At the r2SCAN on HSE06 geometries level, Se on O's site in monoclinic HfO2 (P21/c) (charge +3, spin 1/2, on the O site with 3 Hf at a mean 2.08 Å, about C1 symmetry, nucleus: Hf with 6 O at 2.00 to 2.30 Å and 1 Se at 2.55 Å, 2.55 Å from the atom with the most spin) (remark: this charge is never the stable one) shows a net spin on the atom (in its Voronoi cell) of 0.001 electrons.
According to r2SCAN on HSE06 geometries, the complex formed by magnesium at the silicon position and vanadium at the silicon position in 4H-SiC (4H polytype, charge -2, spin 1/2, on the quasi-cubic site of Si and the quasi-cubic site of Si, about C1 symmetry, nucleus: C with 2 Si at 1.81 to 1.82 Å, 1 V at 1.85 Å and 1 Mg at 2.11 Å, 1.85 Å from the atom with the most spin) has a net spin on the atom (in its Voronoi cell) of -0.054 electrons.
According to HSE06, the (La_Zr + Vac_O) complex in monoclinic ZrO2 (charge 0, spin 1/2, on the O site with 3 Zr at a mean 2.09 Å, about C1 symmetry, nucleus: Zr with 6 O at 2.07 to 2.17 Å, 3.6 Å from the atom with the most spin) has a net spin on the atom (in its Voronoi cell) of 0.243 electrons, a net s spin on the atom (in its PAW sphere) of 0.022 electrons, a net p spin on the atom (in its PAW sphere) of 0.007 electrons, a net d spin on the atom (in its PAW sphere) of 0.086 electrons and a net f spin on the atom (in its PAW sphere) of 0.001 electrons.
According to r2SCAN on HSE06 geometries, the (Ga_Si + Ni_i) complex in Si (charge 0, spin 1/2, about Cs symmetry, nucleus: Si with 4 Si at 2.36 Å, 5.88 Å from the atom with the most spin, mean of 2 alike) has a net spin on the atom (in its Voronoi cell) of 0.018 electrons.
According to PBEsol on HSE06 geometries, Pd on Sn's site in rutile SnO2 (P42/mnm) (charge +1, spin 1/2, about C2v symmetry, nucleus: Sn with 6 O at 2.06 to 2.07 Å, 3.71 Å from the atom with the most spin, mean of 2 alike) has a net spin on the atom (in its Voronoi cell) of 0.000 electrons.
At the PBEsol on HSE06 geometries level, the (W_Hf + O_i) complex in ordered Hf0.5Zr0.5O2 (Pc, no. 7) (polar orthorhombic phase, Hf and Zr in alternate (001) planes, charge -1, spin 1/2, about C1 symmetry, nucleus: Hf with 7 O at 2.02 to 2.35 Å, 3.66 Å from the atom with the most spin) shows a net spin on the atom (in its Voronoi cell) of 0.006 electrons.
According to HSE06, the point defect Fe_i in GaAs (charge +2, spin 2, about C3v symmetry, nucleus: Ga with 4 As at 2.43 to 2.54 Å and 1 Fe at 2.86 Å, 2.86 Å from the atom with the most spin, mean of 3 alike) has a net spin on the atom (in its Voronoi cell) of 0.013 electrons, a net p spin on the atom (in its PAW sphere) of 0.007 electrons and a net d spin on the atom (in its PAW sphere) of 0.006 electrons.